Calculated properties

Task: estimate the DD-r²SCAN result for Nb on Hf's site next to Si on Hf's site in monoclinic HfO2 (P21/c) (net spin 1 μB at charge -2 and 2 μB at charge -3) (remark: may be a broken-symmetry spin state; the pair isn't bound at some charges; such values missed their lab check).
Answer: relaxation energy (charge -2, from the geometry of charge -3) 1.22 eV, Huang Rhys factor (charge -2, from the geometry of charge -3) 22, effective phonon energy (charge -2, along the -2/-3 configuration coordinate) 50 meV, relaxation energy (charge -3, from the geometry of charge -2) 1.05 eV, Huang Rhys factor (charge -3, from the geometry of charge -2) 20 and effective phonon energy (charge -3, along the -2/-3 configuration coordinate) 46 meV

Q: What does HSE06 give for the complex formed by a N-on-C substitution and an O-on-C substitution in 4H-silicon carbide (on the hexagonal site of C and the quasi-cubic site of C, net spin 0 μB at charge +1 and 1 μB at charge 0, in a metastable form at charge +1) (remark: one charge is never the lowest (negative U); from an extrapolated curve; such values missed their lab check)?
A: The relaxation energy (charge 0, from the geometry of charge +1) is 0.81 eV and the Huang Rhys factor (charge 0, from the geometry of charge +1) is 22.

Task: estimate the r2SCAN result for the complex formed by a Cu-on-Zn substitution and a H interstitial in B4 zinc(II) oxide (net spin 1 μB at charge +1 and 0 μB at charge 0) (remark: such values missed their lab check).
Answer: relaxation energy (charge +1, from the geometry of charge 0) 0.78 eV, Huang Rhys factor (charge +1, from the geometry of charge 0) 23, effective phonon energy (charge +1, along the +1/0 configuration coordinate) 29 meV, relaxation energy (charge 0, from the geometry of charge +1) 0.65 eV, Huang Rhys factor (charge 0, from the geometry of charge +1) 26 and effective phonon energy (charge 0, along the +1/0 configuration coordinate) 19 meV

Q: What does HSE06 give for a Ti-on-Y substitution in bixbyite yttrium(III) oxide (on the Y site with 6 O neighbours at a mean 2.28 Å, net spin 1 μB at charge 0 and 2 μB at charge -1) (remark: from an extrapolated curve; such values missed their lab check)?
A: The relaxation energy (charge -1, from the geometry of charge 0) is 1.14 eV and the Huang Rhys factor (charge -1, from the geometry of charge 0) is 21.

Q: What does HISS give for a Ni-on-B substitution in cubic boron arsenide (#216) (net spin 3 μB at charge 0 and 2 μB at charge -1) (remark: such values missed their lab check)?
A: The relaxation energy (charge 0, from the geometry of charge -1) is 0.16 eV, the Huang Rhys factor (charge 0, from the geometry of charge -1) is 8.0, the effective phonon energy (charge 0, along the 0/-1 configuration coordinate) is 19 meV, the relaxation energy (charge -1, from the geometry of charge 0) is 0.16 eV, the Huang Rhys factor (charge -1, from the geometry of charge 0) is 8.1 and the effective phonon energy (charge -1, along the 0/-1 configuration coordinate) is 20 meV.

Q: What does HSE06 give for the complex formed by a Si-on-Al substitution and a N vacancy in 2H-aluminum nitride (net spin 0 μB at charge +2 and 1 μB at charge +1) (remark: the pair isn't bound at some charges; such values missed their lab check)?
A: The relaxation energy (charge +2, from the geometry of charge +1) is 0.89 eV, the Huang Rhys factor (charge +2, from the geometry of charge +1) is 21, the effective phonon energy (charge +2, along the +2/+1 configuration coordinate) is 36 meV, the relaxation energy (charge +1, from the geometry of charge +2) is 0.94 eV, the Huang Rhys factor (charge +1, from the geometry of charge +2) is 20 and the effective phonon energy (charge +1, along the +2/+1 configuration coordinate) is 40 meV.

Task: estimate the HSE06 result for a C-on-O substitution in sapphire (aluminium oxide) (net spin 1 μB at charge +1 and 2 μB at charge 0) (remark: one charge is never the lowest (negative U); a lower electronic state was found; such values missed their lab check).
Answer: relaxation energy (charge +1, from the geometry of charge 0) 1.86 eV and relaxation energy (charge 0, from the geometry of charge +1) 4.98 eV

Task: estimate the HISS result for Tc on Zr's site in monoclinic ZrO2 (P21/c) (net spin 2 μB at charge +1 and 3 μB at charge 0) (remark: such values missed their lab check).
Answer: relaxation energy (charge +1, from the geometry of charge 0) 1.39 eV, Huang Rhys factor (charge +1, from the geometry of charge 0) 32, effective phonon energy (charge +1, along the +1/0 configuration coordinate) 39 meV, relaxation energy (charge 0, from the geometry of charge +1) 1.74 eV, Huang Rhys factor (charge 0, from the geometry of charge +1) 54 and effective phonon energy (charge 0, along the +1/0 configuration coordinate) 29 meV

Task: estimate the DD-r²SCAN result for a Ti-on-La substitution in A-lanthanum(III) oxide (net spin 1 μB at charge 0 and 0 μB at charge -1, in a metastable form at charge -1) (remark: a lower electronic state was found; from an extrapolated curve; such values missed their lab check).
Answer: relaxation energy (charge -1, from the geometry of charge 0) 0.96 eV and Huang Rhys factor (charge -1, from the geometry of charge 0) 28

Q: What does HSE06 give for a Co-on-In substitution in bixbyite indium sesquioxide (#206) (on the In site with 6 O neighbours at a mean 2.18 Å, net spin 3 μB at charge +1 and 4 μB at charge 0, in a metastable form at charge +1) (remark: such values missed their lab check)?
A: The relaxation energy (charge +1, from the geometry of charge 0) is 0.70 eV, the Huang Rhys factor (charge +1, from the geometry of charge 0) is 18, the effective phonon energy (charge +1, along the +1/0 configuration coordinate) is 32 meV, the relaxation energy (charge 0, from the geometry of charge +1) is 1.10 eV, the Huang Rhys factor (charge 0, from the geometry of charge +1) is 34 and the effective phonon energy (charge 0, along the +1/0 configuration coordinate) is 29 meV.

Q: What does HISS give for Tc on Ti's site in rutile TiO2 (P42/mnm) (net spin 2 μB at charge -1 and 3 μB at charge -2) (remark: a lower electronic state was found; depends on the cell's size; from an extrapolated curve; such values missed their lab check)?
A: The relaxation energy (charge -2, from the geometry of charge -1) is 1.05 eV and the Huang Rhys factor (charge -2, from the geometry of charge -1) is 16.

Q: What does HISS give for the complex formed by Si on the N site and a H interstitial in β-silicon nitride (on the N site with 3 Si neighbours at a mean 1.74 Å, net spin 1 μB at charge -1 and 0 μB at charge -2, in a metastable form at charge -2) (remark: one charge is never the lowest (negative U); the pair isn't bound at some charges; such values missed their lab check)?
A: The relaxation energy (charge -1, from the geometry of charge -2) is 1.12 eV, the Huang Rhys factor (charge -1, from the geometry of charge -2) is 28, the effective phonon energy (charge -1, along the -1/-2 configuration coordinate) is 35 meV, the relaxation energy (charge -2, from the geometry of charge -1) is 1.12 eV, the Huang Rhys factor (charge -2, from the geometry of charge -1) is 26 and the effective phonon energy (charge -2, along the -1/-2 configuration coordinate) is 37 meV.